Simulation summary

wurtzite MgTe [P63mc], +0.75% isotropic strain within the (0001) plane
functional: r2SCAN meta-GGA
lattice constant a: 4.607 Å
lattice constant c: 7.406 Å
density: 3.706 g/cm³
mean distance to the nearest neighbour: 2.805 Å
shortest distance from Te to its first shell of neighbours: 2.805 Å
longest distance from Te to its first shell of neighbours: 2.807 Å
experimental value: unstrained MgTe (wurtzite, P63mc): a = 4.54, c = 7.39 Å (298 K), density = 3.85 g/cm³

CaAlNi4 [F-43m]
functional: PBEsol+DMFT
largest lasting moment of a d shell in the paramagnet: 0.121 μB
largest instantaneous moment of a d shell: 0.988 μB
mass enhancement of the quasiparticles: 1.610

Ti8Mo2CuNi [I4/mmm]
functional: EAM (force field)
remark: without LO-TO splitting
top optical phonon: 291 cm-1

HfCo2B2 [I4/mmm]
functional: r2SCAN meta-GGA
lattice constant a: 3.437 Å
lattice constant c: 8.468 Å
density: 10.56 g/cm³
mean distance to the nearest neighbour: 2.136 Å

SrPd2In [P63/mmc], uniaxial strain ∥ [11-20]: -0.5%
functional: r2SCAN meta-GGA
volume: 23.7 Å³/atom

α-GeTe [R3m], -1% uniaxial strain along [1-100]
functional: MACE-MPA-0 (machine-learned potential)
remark: without LO-TO splitting
top optical phonon: 143 cm-1
experimental value: unstrained GeTe (rhombohedral, R3m): highest zone-centre phonon = 140 cm⁻¹ (A1 mode, Raman)

BaCa2I5Br [Cm]
functional: PET-MAD-S 1.6 (machine-learned potential)
transverse speed of sound in a polycrystal: 1.307 km/s
elastic Debye temperature: 123.4 K

Cs2RbAuC4N4 [Cc]
functional: r2SCAN meta-GGA
volume: 24.5 Å³/atom